First-principles data

## monoclinic HfO₂ in P2₁/c, N–Ti defect pair (Nᵢ–Ti_{Hf}), charge +1, atom: O with 1 N at 1.44 Å, 2 Hf at 2.15 to 2.39 Å and 1 Ti at 2.17 Å, 1.4 Å from the defect
HSE06 ΔSCF on r2SCAN geometries results
remark: such values missed their lab check
O 1s binding energy shift with respect to the corresponding site in the pristine bulk: 2.42 eV
ΔEB(O 1s) relative to the perfect-crystal O site average: 2.16 eV

## amorphous SiO₂ surface bearing 1.4 free OH groups per square nanometer, etch step (*O)3Si(OH) + HF(g) + H2O(g) → (*O)3SiF + H2O(g) + H2O(g) (HF replacing OH, with H2O as the proton's relay), at the Si that starts bonded to O at 1.62, O at 1.63, O at 1.65 and O at 1.66 Å, whose 1.62 Å bond breaks, 1.45 nm² cell
transition-state theory on HSE06-D3(BJ)//r2SCAN+rVV10 with a ωB97M-V cluster correction results
remark: r2SCAN+rVV10 missed its lab check on barriers; one patch of a glass that a learned potential made; one site of one small amorphous model; the products lie above the transition state; the surface is metastable, as it has a lower form
log base 10 of the per-second reaction rate constant of the adsorbed species at 25 °C: -0.1
log base 10 of the per-second reaction rate constant of the adsorbed species at 250 °C: 4.8
log base 10 of the per-second reaction rate constant of the adsorbed species at 600 °C: 7.3

## Nb(OH)Cl₄ + H₂O → Nb(OH)₂Cl₃ + HCl (gas-phase protonolysis)
ωB97X-D3(BJ) results
distance between the Nb and Cl atoms of the reacting bond in the first reactant: 2.27 angstrom
MBO(Nb–Cl) for the reacting bond in the first reactant: 1.13
Hirshfeld charge of Nb in the first reactant: 0.81 e
length of the hydrogen–oxygen bond that reacts in the second reactant: 0.96 angstrom
H–O Mayer bond order in the second reactant (reacting bond): 1.00

## interstitial H near the interface of SiO2 on relaxed Si0.25Ge0.75(001), 1.0 Å into the amorphous SiO2 from interface 2, bonded to 1 Ge + 1 Si at charge +1, bonded to 1 Si at charge -1
HSE06 hybrid DFT results
remark: one site in one model
net spin moment of the cell at charge +1: 0.00 μ_B
closest-neighbor bond length of the H atom, to Si, charge state +1: 1.526 angstrom
IAO charge on the hydrogen atom (q = +1): -0.15 e

## hydroxylated α-Al2O3(1-102), with 4.1 terminal OH and 4.1 bridging OH per nm², band of the bend of OH bonded to three Al (the higher in wavenumber of 2 such; 4 modes per cell) at the reacting site before the step O-H* + HfCl4 → O-HfCl3* + HCl, 1.2 nm² cell
rev-vdW-DF2 results
remark: not checked against measurements
integrated IR absorption intensity per cell, polarised along the surface normal: 4.7 km/mol

## exchange reaction SnHCl(g) + BH₃(g) → SnH₂(g) + BH₂Cl(g)
collision-limit rate theory on ωB97M-V//ωB97X-D3(BJ) results
remark: not checked against measurements; no saddle was found, and the real rate may be far lower; the pair may be trapped as a complex
log10 of an upper limit on the reaction probability per collision at 100 °C in the high-pressure limit: -5.0
log10 of an upper limit on the reaction probability per collision at 200 °C in the high-pressure limit: -3.9
log10 of an upper limit on the reaction probability per collision at 300 °C in the high-pressure limit: -3.3
log10 of an upper limit on the reaction probability per collision at 400 °C in the high-pressure limit: -2.8

## rutile O₂Sn in P4₂/mnm, S on the O site (S_{O}), net spin 0 μB at charge +6 and 1 μB at charge +5, in a metastable form at charge +5
r2SCAN meta-GGA results
remark: it has rearranged away from the named sites; one charge is never the lowest (negative U); the same atoms are lower as another defect; an unsure charge correction
ΔQ (+6/+5): 5.74 amu^½ Å
max. atomic displacement, +6/+5: 0.58 angstrom

## Si₀.₅Ge₀.₅(100)-(2×1) with one F per dimer atom, etch step (*Ge)2SiF2 + F2(g) → (*Ge)SiF3 + *GeF (F2 breaking the Si-Ge back bond; once the site has reacted with 1 F2), at a site where one Si atom starts bonded to F at 1.58, F at 1.59, Ge at 2.37, Ge at 2.37 Å, 1.22 nm² cell
RPBE//r2SCAN+rVV10 results
remark: not checked against measurements; one random arrangement of the alloy
E_ads of the reactant prior to reaction (more negative = stronger binding): 0.18 eV

## the reaction 5 TiCpCl3(g) + 31/4 Si3H8(g) → Ti5Si3(s) + 5 cyclo[CH(SiH3)CHCHCHCH](g) + 15/2 SiCl2(g) + 8 H2(g) + 31/4 SiH4(g)
ωB97M-V with measured sublimation enthalpies and rev-vdW-DF2's formation energy of the solid results
remark: this method missed its lab check
ΔH(298 K) of reaction: 9.29 eV

## molybdenum silicide Mo₃Si in Pm3̄n, Mn diffusion by exchange with a vacancy, on Mo's site, paired with a vacancy of Mo
PBEsol on r2SCAN geometries results
remark: not checked against measurements; an upper bound; activation energies built on it missed their lab check
3D migration barrier: 2.16 eV
maximum saddle-point energy of the dopant-moving jumps, with the lowest dopant–vacancy pair as zero: 1.90 eV

## interstitial O in a non-crystalline In-Ga-Zn mixed oxide (In:Ga:Zn = 3:2:1 by moles of metal), mean over sites
r2SCAN meta-GGA results
remark: a learned potential made the glass; not checked against measurements; it may sooner change its charge at most sites; a lower hop is often missed
lowest single-hop barrier (charge 0, the O-O bond passes to another pair of O): 1.06 eV

## amorphous phase of In-Ga-Zn-O with 2:3:1 cation stoichiometry, O atom (bonded to 2 In and 1 Ga at 1.82 to 2.13 Å), defect-free, quenched sample 6
HSE06 on r2SCAN geometries results
remark: such values missed their lab check; a learned potential made the glass
¹⁷O quadrupolar coupling constant C_Q: 4.50 MHz

## interstitial Cu near the interface of HfO2/SiO2 on Si(001) (model 2), 2.4 Å into the amorphous SiO2 from interface 3, the second interface of SiO2 with HfO2, bonded to 2 O at charge +1
r2SCAN meta-GGA results
remark: one site in one model; shallow levels aren't counted
most stable charge state over the full Si bandgap: 1 e

## (101̄0)-oriented AlN functionalized with a single NH₂ at every surface Al site and a single H at every surface N site, reaction N-AlH2(NMe3)* + NH3 → N-AlH(NH2)(NMe3)* + H2 (co-reactant's ligand exchange; following N-H* + AlH3(NMe3) → N-AlH2(NMe3)* + H2; the grafted Al is bonded to one N and two NH2 of the surface), 0.93 nm² cell
transition-state theory on HSE06-D3(BJ)//r2SCAN+rVV10 results
remark: r2SCAN+rVV10 missed its lab check on barriers
log_10 r for barrier crossing from the gas phase (r in s⁻¹ per unoccupied site, p = 1 Torr, T = 100 °C): -1.7
log_10 r for barrier crossing from the gas phase (r in s⁻¹ per unoccupied site, p = 1 Torr, T = 200 °C): -1.0
log_10 r for barrier crossing from the gas phase (r in s⁻¹ per unoccupied site, p = 1 Torr, T = 300 °C): -0.5
log_10 r for barrier crossing from the gas phase (r in s⁻¹ per unoccupied site, p = 1 Torr, T = 400 °C): -0.1
base-10 log of the elementary-step rate constant, in s⁻¹, from the adsorbed initial state at 100 °C: 2.9
base-10 log of the elementary-step rate constant, in s⁻¹, from the adsorbed initial state at 200 °C: 4.8

## glassy As₂Se₃, reaction As-Se + HCl → As-Cl + H-Se of one molecule with one As-Se bond, at one 2.41 Å bond picked as typical, with the attacked As bonded to 3 Se, and the leaving Se to 2 As at an angle of 93° to the bond
PBE0-D3(BJ) on r2SCAN+rVV10 geometries results
remark: the same calculation in r2SCAN+rVV10 missed its lab check on reaction energies; a learned potential made the glass
reaction energy ΔE referenced to the isolated molecule and the bare glass, negative if favorable: 0.30 eV

## amorphous Ga-Zn-O with Ga:Zn = 1:2, O atom (bonded to 2 Ga and 2 Zn; 3.53 Å from the defect) at an O vacancy holding one H (charge -1; as H on metal; the missing O was bonded to 1 Ga and 3 Zn; nearest metals Zn at 1.3 Å, Ga at 1.7 Å, Zn at 2.0 Å, Zn at 2.1 Å and Zn at 3.2 Å)
r2SCAN meta-GGA results
remark: such values missed their lab check; a learned potential made the glass; it may ionize in a larger cell; metals trap two of the electrons, and in HSE06 such forms are almost never as stable as charge +1
¹⁷O quadrupolar coupling constant C_Q: 4.23 MHz
ηQ: 0.09